Calculated properties

Formula, System, Theory, Remark, Result
"surface of dried amorphous SiO2, with exposed Si atoms under strain and 1.4 free OH per square nanometre", "F atom (in C5HF6O2; bonded to C; one of 6 alike) of reacted hexafluoroacetylacetone (enol) (split into C5HF6O2 (on Si) and H (on O)), adsorbed at an areal density of 0.69/nm²", HSE06 ΔSCF on r2SCAN+rVV10 geometries, "not checked against measurements; one small patch, and a learned potential made the glass; the surface is metastable, as it has a lower form; other products may be lower", "core-level F 1s binding-energy shift (relative to F bonded to C in gaseous Hhfac, 1.34 Å from its heavy neighbour) -0.78 eV"
"HfO2(-111) (monoclinic, clean surface)", "F atom (bonded to C, and to Hf of the surface) of intact adsorbed hexafluoroacetylacetone (enol), adsorbed at an areal density of 0.76/nm²", HSE06 ΔSCF on r2SCAN+rVV10 geometries, "not checked against measurements; at best metastable, as a reacted form is lower", "core-level F 1s binding-energy shift (relative to F bonded to C in gaseous Hhfac, 1.32 Å from its heavy neighbour) -1.50 eV"
hydroxylated α-Al2O3(0001) termination with 15.3 μ-OH/nm², "F atom (bonded to Nb; accepting an H bond from O; one of 5 alike) of intact adsorbed NbF5, adsorbed at an areal density of 0.73/nm²", HSE06 ΔSCF on r2SCAN+rVV10 geometries, "not checked against measurements; a bond of the surface opens; less sure, as electrons probably drifted into a level that the hole pulls down", "core-level F 1s binding-energy shift (relative to F bonded to Nb in gaseous NbF5, 1.84 Å from its heavy neighbour) -3.23 eV"
4H-silicon carbide, "nearest-neighbor F_i–O_i pair, 4H polytype, charge +1, on the C site with 4 Si at 1.88 to 1.90 Å, atom: F with 1 C at 1.46 Å and 1 Si at 1.92 Å, part of the defect", PBEsol ΔSCF on r2SCAN geometries, "such values missed their lab check, which had only other elements", core-level F 1s binding-energy shift (relative to F on C's site at charge +1) 0.17 eV
"H-covered Ru(0001) (θ = 1 ML, fcc sites)", "F atom (bonded to Ru of the surface; F-surface Ru 2.10 Å) of reacted ClF3 (split into ClF2 (on Ru) and F (on Ru)), adsorbed at an areal density of 0.99/nm²", RPBE ΔSCF on r2SCAN+rVV10 geometries, not checked against measurements; other products may be lower, "core-level F 1s binding-energy shift (relative to F bonded to Cl in gaseous ClF3, the mean over its unlike such atoms, after adding the adsorbate-free surface's work function) -5.62 eV"
bare RuAl(110), "F atom (bonded to Al and Ru of the surface) of reacted SF4 (split into FS (on Ru), F (on Al) and 2 × F (on Al and Ru)), coverage 1.00 per nm²", RPBE ΔSCF on r2SCAN+rVV10 geometries, not checked against measurements; other products may be lower, "core-level F 1s binding-energy shift (relative to F bonded to S in gaseous SF4, the mean over its unlike such atoms, after adding the adsorbate-free surface's work function) -5.02 eV"
(2×1)-reconstructed Si(100) surface with each dimer atom capped by one H, "F atom (in F4S, which has no bond to the surface; bonded to S; F-S 1.56 Å; one of 2 alike) of reacted SF6 (split into F4S (with no bond to the surface) and 2 × F (on Si)), adsorbed at an areal density of 0.85/nm²", PBEsol ΔSCF on r2SCAN+rVV10 geometries, "not checked against measurements; other products may be lower; less sure, as electrons probably drifted into a level that the hole pulls down", core-level F 1s binding-energy shift (relative to F bonded to S in gaseous SF6) -1.78 eV
clean Ir(111), "F atom (bonded to Ir of the surface; one of 2 alike) of reacted F2 (split into 2 × F (on Ir)), adsorbed at an areal density of 0.98/nm²", r2SCAN ΔSCF on r2SCAN+rVV10 geometries, not checked against measurements; other products may be lower, "core-level F 1s binding-energy shift (relative to F bonded to F in gaseous F2, after adding the adsorbate-free surface's work function) -9.46 eV; initial-state part of the F 1s shift (relative to F bonded to F in gaseous F2, after adding the adsorbate-free surface's work function) -4.17 eV; final-state (screening) part of the F 1s shift (relative to F bonded to F in gaseous F2, after adding the adsorbate-free surface's work function) -5.29 eV"